Simulation summary

| compound | space group | case | method | remark | result |
|---|---|---|---|---|---|
| tetragonal Ca₂PdZn₄Si₃ | No. 115 | Al_Zn defect (site 1 of 3), 1 of 12 replaced | r2SCAN+rVV10 | - | density of electronic states g(E) within roughly 0.4 eV on either side of the Fermi level 0.276 states/eV per atom |
| trigonal AuAg(101̄0) surface | No. 164 | slab thickness = 9.9 Å | LDA (VWN) | doubtful: it includes the strain energy of another functional's geometry | γ_surf 1.18 J/m^2 |
| orthorhombic TaNb₃C₂ | No. 26 | - | DFT (r2SCAN) | - | density of electronic states g(E) within roughly 0.4 eV on either side of the Fermi level 0.318 states/eV per atom; GH 135.0 GPa; polycrystalline Young's modulus (Hill) 342.6 GPa; mixing energy relative to Nb₂C and Ta₂C in the Pnma structure 5.335 meV atom⁻¹; VRH Poisson's ratio 0.268; aggregate compressional wave velocity VP 6.681 km s⁻¹ |
| tetragonal Hf₄TiZn₅(101) surface | No. 123 | slab thickness = 12.6 Å | hybrid DFT (HSE06) | - | γ_surf 2.08 J/m^2 |